Simulation summary

r2SCAN+rVV10 predicts that the reaction Si-CH3 + H2S → Si-SH + CH4 of one molecule with one Si-CH3 bond in hydrogenated a-SiC containing 42 atom % H (Si$_{40}$C$_{44}$H$_{60}$ supercell) (at one 1.85 Å bond picked for a low transition state, with the attacked Si bonded to 4 C, and the leaving C to 3 H and 1 Si at angles of 105°, 111° and 116° to the bond, before the molecule comes) (remark: the glass is a bond-switching model) has an attacked-Si Bader charge of 2.78 e and a Bader charge on the leaving C atom of -0.76 e.
r2SCAN+rVV10 gives the reaction Si-Si + H2 → Si-H + H-Si of one molecule with one Si-Si bond in Si$_{52}$N$_{56}$H$_{16}$ supercell representing Si-rich amorphous SiN:H with 13 at% H (at one 2.43 Å bond picked as typical, with the attacked Si bonded to 1 H, 2 N and 1 Si, and the leaving Si to 3 N and 1 Si at angles of 91°, 98° and 145° to the bond, with the molecule beside it, before it reacts) (remark: the glass is a bond-switching model) an attacked-Si Bader charge of 2.26 e, a Bader charge on the leaving Si atom of 2.22 e, a Bader effective charge of the attacking H atom from the molecule of -0.02 e and a Bader charge q(H) of the transferred atom of 0.01 e.
r2SCAN+rVV10 predicts that the reaction Si-O + H2S → Si-SH + H-O of one molecule with one Si-O bond in vitreous Si$_2$N$_2$O (at the transition state for one 1.63 Å bond selected for low TS energy, attacked Si coordinated to 3 O and 1 N, leaving O to 2 Si at 122° to that bond) (remark: a learned potential made the glass; the attacked bond doesn't fully break) has an attacked-Si Bader charge of 3.11 e, a Bader charge on the leaving O atom of -1.54 e, a q$_{Bader}$(S of the molecule) of -0.46 e and a Bader charge q(H) of the transferred atom of 0.46 e.
r2SCAN+rVV10 predicts that the reaction Si-H + H2 → Si-H + H2 of one molecule with one Si-H bond in amorphous SiCN:H dielectric whose H atomic fraction is 21% (represented by Si$_{46}$N$_{32}$C$_{26}$H$_{28}$) (at one 1.49 Å bond picked as typical, with the attacked Si bonded to 1 H, 1 N and 2 C, and the leaving H to 1 Si, with the molecule beside it, before it reacts) (remark: the glass is a bond-switching model) has an attacked-Si Bader charge of 2.80 e, a Bader charge on the leaving H atom of -0.67 e, a Bader effective charge of the attacking H atom from the molecule of 0.04 e and a Bader charge q(H) of the transferred atom of -0.06 e.